Q: What does rVV10 give for MoAsF (P-6m2, No. 187)?
A: The density of states within about 0.2 eV of the Fermi level is 0.740 states/eV per atom, the spin polarisation near the Fermi level is 39.88 % and the largest spin moment on one atom is 0.548 μB.

Q: What does LDA give for 2H-Si0.5Ge0.5?
A: The shear modulus (Hill average) is 61.90 GPa, the Young's modulus (Hill average) is 149.8 GPa, the energy relative to the Pmma structure is 21.87 meV/atom, the Poisson's ratio (Hill average) is 0.210 and the Vickers hardness (empirical estimate) is 9.347 GPa.

Q: What does PET-OMat-S (machine-learned potential) give for WSi (P-6m2, No. 187) (remark: without LO-TO splitting)?
A: The top optical phonon is 400 cm-1.

Task: estimate the GGA-PBEsol result for TaTiSi4 (F222, No. 22).
Answer: volume 14.1 Å³/atom

Task: estimate the LDA result for Ag2Se (Cmcm) (started as Pnma).
Answer: elastic Debye temperature 149.1 K
In the lab, Ag2Se (P212121) shows a Debye temperature of 141 K (298 K).

Q: What does GGA-PBEsol give for SiSn (Pm-3m)?
A: The volume is 20.6 Å³/atom.

Q: What does GGA-PBEsol give for Al5InN6 (Cm, No. 8) (-1.5% [100] uniaxial strain)?
A: The volume is 11.1 Å³/atom.

Q: What does GGA-PBE give for CrMo2Ta3N6 (P3m1, No. 156) (under biaxial strain of -0.5% in the (0001) plane)?
A: The calculated band gap is 0.00 eV.